[ωB97M-V//ωB97X-D3(BJ)] gas-phase ligand exchange between CrO2Cl2 and AlH(CH3)2 to form CrH(O)2Cl and Al(CH3)2Cl (remark: not checked against measurements; one step's saddle wasn't found in DFT): singlet TS enthalpy at 298 K with respect to the isolated reactants (step 1 of 2) = -17.2 kJ/mol